Computed values

With PET-MAD-S 1.6 (machine-learned potential), we obtain for Cd$_{3}$HgS$_{2}$Se$_{2}$ (R3m) (under biaxial strain of +3% in the (10$\bar{1}$0) plane, other dimensions fixed) an E(ε) − E(0) of 16.73 meV atom⁻¹ and a mean biaxial stress (tension positive) of 3.075 GPa.
With DFT-PBEsol, we obtain for AgBiOSe (P4/nmm) ((110) plane strained biaxially by +1.5%) a V/N of 18.9 Å3/atom.
Calculations on titanium vanadium molybdenum nitride (Ti$_{2}$VMoN$_{2}$) (Imm2) with DFT (r2SCAN) yield an a of 4.026 Å, a cell parameter along the b axis of 4.244 Å, a unit-cell edge length c of 8.345 Å, a ρ$_{calc}$ of 6.304 g/cm^3 and a mean distance to the closest neighbouring atom of 2.002 Å.
Calculations on chi-WCo$_{3}$ with DFT-PBEsol yield a density of states within about 0.2 eV of the Fermi energy of 0.757 states/eV per atom, a spin polarization P close to the Fermi level of -1.81 % and a highest spin magnetic moment among all atomic sites of 0.308 μ_B.
Calculations on barium yttrium fluoride (BaYF$_{5}$) (P4/mmm) ((001) plane strained biaxially by -0.75%) with DFT-PBEsol (remark: without LO-TO splitting) yield a highest optical phonon frequency at Γ of 430 cm-1.
With DFT (r2SCAN), we obtain for ordered Al$_{0.5}$Ga$_{0.5}$N (R3m) a low-frequency dielectric constant of 8.9.
With DFT (r2SCAN), we obtain for Na$_{2}$Ag$_{2}$Cl$_{3}$Br (P4/mmm) a V/N of 22.5 Å3/atom.
With PET-OMat-S (machine-learned potential), we obtain for potassium barium antimonide (KBaSb) (F$\bar{4}$3m) an E$_{f}$ of -0.77 eV per atom.